Task: estimate the DFT-PBEsol result for Sn-doped Sr4Ti3O10 (Ruddlesden-Popper phase, 2 Ti replaced per 2 formula units) (lowest-energy arrangement found, stress-free, space group P21/c, axes of the ideal Ruddlesden-Popper cell with a ≤ b, single domain at 0 K, clamped strain) (remark: the same calculation in r2SCAN+rVV10 missed its lab check; the Ruddlesden-Popper cell can't hold tilts that may lower it; functionals give different space groups).
Answer: mean static dielectric constant ε0 93.0, static dielectric constant ε0 in the a direction 128, b-axis static dielectric constant 128 and static k value in the c direction 22.3

Q: What does DFT-PBEsol give for (Ca, Ta) co-doped monoclinic HfO2 (P21/c) with 6.25% Ca and 12.5% Ta on the cation sites (fully relaxed Hf26Ta4Ca2O64 supercell, one special quasi-random structure)?
A: The one third of the trace of the static dielectric tensor at fixed strain is 19.1, the lowest principal static κ at fixed strain is 15.5, the median principal value of the static relative permittivity tensor, constant strain is 19.8 and the highest principal static k value at fixed strain is 21.9.

Q: What does DFT-HSE06 give for Sr/W co-substituted Pca2₁ Hf0.5Zr0.5O2 (Sr on 6.25% of cation sites, W on 6.25% of cation sites) (fully relaxed Hf14Zr14Sr2W2O64 supercell, one special quasi-random structure)?
A: The one third of the trace of the static dielectric tensor at fixed strain is 26.6, the κ along the long axis a (static, fixed strain) is 21.3, the clamped static relative permittivity along b is 29.6 and the εc at fixed strain (static, polar axis) is 28.8.

Q: What does DFT (LDA) give for monoclinic Hf0.75Zr0.25O2, space group P21/c, with Ti substituted on 6.25% of the cation sublattice (fully relaxed Hf23Zr7Ti2O64 supercell, one special quasi-random structure)?
A: The one third of the trace of the static dielectric tensor at fixed strain is 19.0, the lowest principal static κ at fixed strain is 15.2, the median principal value of the static relative permittivity tensor, constant strain is 19.7 and the highest principal static k value at fixed strain is 22.0.

Task: estimate the r2SCAN+rVV10 with PBEsol's Born charges and ε∞ result for rock-salt MgO with 2 Sc for Mg and 2 N for O in 16 formula units (lowest arrangement found, stress-free, space group Fmmm, pseudocubic axes a ≤ b ≤ c, single domain at 0 K and fixed strain) (remark: this method missed its lab check; r2SCAN+rVV10 misses the rise in permittivity seen in real (Be,Mg)O films).
Answer: mean static dielectric constant ε0 12.0, static dielectric constant ε0 in the a direction 11.4, b-axis static dielectric constant 12.3 and static k value in the c direction 12.3

Task: estimate the DFT (LDA) result for anatase TiO2 with 1 Pb for Ti and 2 Ta for Ti in 16 formula units (lowest arrangement found, stress-free, space group P1, the ideal anatase cell's axes a ≤ b, single domain at 0 K and fixed strain) (remark: the same calculation in r2SCAN+rVV10 missed its lab check; the cell is polar, so this may be a frozen ferroelectric's response; the gap is narrow, which makes responses unsure).
Answer: mean static dielectric constant ε0 35.2, static dielectric constant ε0 in the a direction 38.2, b-axis static dielectric constant 44.9 and static k value in the c direction 22.4

Q: What does DFT-r2SCAN give for Mg-doped monoclinic ZrO2 (P21/c) with 3.12% of cation sites doped, charge-compensating O vacancies on 1.56% of O sites and uncompensated O vacancies on a further 1.56% (fully relaxed Zr31MgO62 supercell, one special quasi-random structure) (remark: not checked against measurements)?
A: The one third of the trace of the static dielectric tensor at fixed strain is 19.6, the tr(ε∞)/3 is 4.94, the lowest principal static κ at fixed strain is 16.5, the median principal value of the static relative permittivity tensor, constant strain is 20.5 and the highest principal static k value at fixed strain is 21.8.

Q: What does DFT-PBEsol give for the 8-formula-unit perovskite SrHfO3 cell containing 2 Na in place of Sr and 1 vacant O site (stress-free Pm cell, most stable ordering found, pseudocubic frame with a ≤ b ≤ c, single-domain state at 0 K, strain held fixed) (remark: the same calculation in r2SCAN+rVV10 missed its lab check)?
A: The mean static dielectric constant ε0 is 27.8, the static dielectric constant ε0 in the a direction is 28.2, the b-axis static dielectric constant is 26.1 and the static k value in the c direction is 29.2.